Computed values

Within DFT-r2SCAN, CuAl2-type Zr2Ni is found to have a total magnetic moment per atom of 0.00 μ_B/atom.

Within DFT-r2SCAN, Ti3RuO8 (space group No. 47) is found to have a total magnetic moment per atom of 0.00 μ_B/atom.

NaBa2Sr2SiS4 (space group No. 81) was studied in DFT-r2SCAN, where its total magnetic moment per atom equals 0.00 μ_B/atom.

TlSn30TcSe32 (space group No. 1) was studied in r²SCAN+rVV10, where its total magnetic moment per atom equals 0.00 μ_B/atom.

AuInSe2 (space group R-3m) was studied in DFT-r2SCAN, where its total magnetic moment per atom equals 0.00 μ_B/atom.

Within r²SCAN+rVV10, RbYTi2O6 (space group No. 123) is found to have a total magnetic moment per atom of 0.00 μ_B/atom.

Within r²SCAN+rVV10, ordered Hf0.5Zr0.5O2 (space group No. 2) is found to have a total magnetic moment per atom of 0.00 μ_B/atom.

Within DFT-r2SCAN, Ti2SiB2 (space group P-6m2) is found to have a total magnetic moment per atom of 0.00 μ_B/atom.